With r2SCAN+rVV10, we obtain for La2AgGa [#225] (on the lattice of La2AgSi) a density of states within about 0.2 eV of the Fermi energy of 0.911 states/eV per atom and a mean magnitude of the group velocity on the Fermi surface of 2.694 10⁵ m/s. Calculations on HfPd2Cu [#123] with r²SCAN yield a density of states within about 0.2 eV of the Fermi energy of 0.289 states/eV per atom, a mean magnitude of the group velocity on the Fermi surface of 6.775 10⁵ m/s and a total-energy difference E − E_I4/mmm of 68.20 meV/atom. With optB88-vdW, we obtain for Pt2Ni3Al5 [#12] (+3% biaxial strain in the (001) plane, other dimensions held) a density of states within about 0.2 eV of the Fermi energy of 0.399 states/eV per atom. With GGA-PBEsol, we obtain for Rh3In4 [#166] a density of states within about 0.2 eV of the Fermi energy of 0.503 states/eV per atom. With GGA-PBEsol, we obtain for Y2CuZn4Ga3 [#115] (-1% biaxial strain in the (100) plane) (remark: doubtful) a density of states within about 0.2 eV of the Fermi energy of 0.333 states/eV per atom. With DFT-LDA, we obtain for VRu3 [P63/mmc] (+5.4% shear strain between [0001] and [11-20]) a density of states within about 0.2 eV of the Fermi energy of 1.300 states/eV per atom. Calculations on Y5NiSe4 [#87] (+0.8% biaxial strain in the (001) plane) with GGA-PBEsol yield a density of states within about 0.2 eV of the Fermi energy of 0.680 states/eV per atom, an energy relative to the unstrained structure of 1.782 meV/atom and a direction-averaged in-plane stress σip (positive for tension) of 1.477 GPa. With MS-PBEl, we obtain for Sr2MgGa2As4 [#12] (+1.5% shear strain between [100] and [010]) a density of states within about 0.2 eV of the Fermi energy of 0.108 states/eV per atom.